HSE06-D3(BJ)//r²SCAN+rVV10 run on otherwise clean Ge(001)-2×1, strained by +1.5% in its plane, reaction SiH2* → SiH* + H* (decomposition of an adsorbed fragment; the group's H moves to a surface Ge atom that is bonded to its site) bridging neighbouring atoms of two dimers in one row (Ge and Ge), 2.64 nm² cell (remark: not checked against measurements) finished: reaction energy (to the product, at the best site found) = -0.39 eV
HSE run on interstitial H near the interface of amorphous HfO2 on amorphous SiO2, 0.7 Å into the amorphous SiO2 from interface 2, bonded to 1 O at charge +1, bonded to 1 Hf at charge -1 (remark: one site in one model; the H stays a proton, with its electrons on the stack's own atoms; this method missed its lab check) finished: isotropic Hf-177 hyperfine coupling of the atom with the most spin (charge state 0) = 185.0 MHz
transition-state theory on RPBE//r²SCAN+rVV10 run on clean Si(001)-(2×1) surface, ε_xx = ε_yy = −3.0%, reaction GeH4(g) → GeH3* + H* (dissociative adsorption) at the two atoms of one dimer (bare Si and bare Si), 2.22 nm² cell (remark: r2SCAN+rVV10 missed its lab check on barriers) finished: log10 of the rate of crossing the barrier in s⁻¹ (from the gas at 1 Torr, per free site, 400 °C) = -0.5, log10 of the rate of crossing the barrier in s⁻¹ (from the gas at 1 Torr, per free site, 600 °C) = 0.3, log10 of the rate of crossing the barrier in s⁻¹ (from the gas at 1 Torr, per free site, 800 °C) = 0.9, log10 of the rate of crossing the barrier in s⁻¹ (from the gas at 1 Torr, per free site, 1000 °C) = 1.3
optB88-vdW//rev-vdW-DF2 run on splitting of chemisorbed SiHOH into adsorbed SiOH and a hydrogen adatom on Si-terminated Mo3Si(110) (remark: not checked against measurements) finished: reaction energy (each species adsorbed separately) = 0.33 eV
r²SCAN on r²SCAN+rVV10 geometries run on clean Ir(111), N atom (in N2; bonded to N, and to Ir of the surface) of reacted N2O (split into N2 (on Ir) and O (on Ir)), coverage 0.98 per nm² (remark: other products may be lower) finished: Bader charge of N (ground state) = -0.50 e, Bader charge of N (with the core hole, counting its charge) = -0.77 e, adsorbate's gain of Bader electrons with the core hole (which overstates the charge transfer) = 0.92
ωB97M-V//ωB97X-D3(BJ) run on gaseous Ga(CH2Ph)Cl2, name: (benzyl)dichlorogallium finished: vertical ionization energy = 8.80 eV
optB86b-vdW on r²SCAN geometries run on TiN (Fm-3m), Au migration by the vacancy mechanism, on N's site, paired with a vacancy of N, rich limits set by the pure elements or spontaneous vacancies, ignoring other compounds (remark: the same calculation in r2SCAN missed its lab check; diffusion in real samples may be far faster) finished: activation energy of diffusion with equilibrium vacancies (Ti-rich) = 3.40 eV, activation energy of diffusion with equilibrium vacancies (N-rich) = 5.92 eV
r²SCAN run on surface Al vacancy on P21/m AuAl(10-1) with Al/Au termination, ideal cut, lowest-energy termination, cell with β = 92° (remark: not checked against measurements; a lower path may exist; a lower form of the defect may exist; may depend on the cell's size; this ideal face wouldn't be stable in equilibrium) finished: Vineyard attempt frequency (along [010]) = 2.0 THz, magnitude of the saddle's imaginary frequency (along [010]) = 1.1 THz
RPBE//r²SCAN+rVV10 run on clean AlN(000-1)-2×2 with Al adatoms, reaction NH3(g) → NH2* + H* (dissociative adsorption; NH2 goes to the Al adatom and H to the N rest atom) at an adatom and the nearest rest atom (bare Al and bare N), 1.00 nm² cell (remark: r2SCAN+rVV10 missed its lab check on barriers) finished: activation barrier (from the adsorbed state) = 0.43 eV, transition-state energy (relative to the separated reactants) = -0.99 eV, reverse barrier = 1.74 eV
LC-ωPBE-D3(BJ)/SMD//B3LYP-D4 with no outer waters run on aqueous conversion of [Ni(C2H7NO)2(H2O)2]²⁺ (octahedral, triplet, ligand bound by 2 alcohol OH and 2 amine N, protonated at coordinated alcohol O ×2) to [Ni(C2H7NO)2(H2O)3]²⁺ (octahedral, triplet, ligand bound by 1 alcohol OH and 2 amine N, protonated at alcohol O and coordinated alcohol O), balanced by liquid water; ligand, in any protonation state: ethanolamine (remark: not checked against measurements) finished: standard Gibbs energy change at 25 °C = 19.9 kJ/mol
harmonic transition-state theory on RPBE//rev-vdW-DF2 run on CH2CCHC(ads) → CH2C(ads) + CHC(ads) on PtSi(011) with Si termination, axes b < a < c (remark: the surface itself rearranges) finished: log10 of the backward rate constant in s⁻¹ (300 °C, per site at unit coverages) = 4.2
ωB97M-V//r²SCAN+rVV10 with a CCSD(T) cluster correction run on amorphous SiO2 with 4.1×10¹⁴ OH/cm², reaction O-H* + Si(nPr)Cl3 → O-Si(nPr)Cl2* + HCl (first ligand exchange), 1.45 nm² cell (remark: r2SCAN+rVV10 missed its lab check on barriers; a higher saddle may lie on the way; one patch of a glass that a learned potential made) finished: activation barrier (from the adsorbed state) = 1.42 eV, transition-state energy (relative to the separated reactants) = 0.57 eV, reverse barrier (from the adsorbed products) = 1.30 eV, overall barrier (largest rise from any state to a later one, desorption included) = 1.42 eV